compound, symmetry, theory, result
YCuGa5, "P4/mmm, No. 123", DFT (r2SCAN), elastic stiffness constant C11 139 GPa; elastic stiffness constant C12 34.6 GPa; elastic stiffness constant C13 59.0 GPa; elastic stiffness constant C33 133 GPa; elastic stiffness constant C44 28.5 GPa; elastic stiffness constant C66 40.9 GPa
Y4SbAsS2, "P2/m, No. 10", DFT (r2SCAN), elastic stiffness constant C46 21.6 GPa
BaZnFeF7, "P21/c, No. 14", r2SCAN+U, elastic stiffness constant C46 -7.4 GPa
CaIn2SnTe4, "P2/m, No. 10", r2SCAN+rVV10, elastic stiffness constant C46 9.6 GPa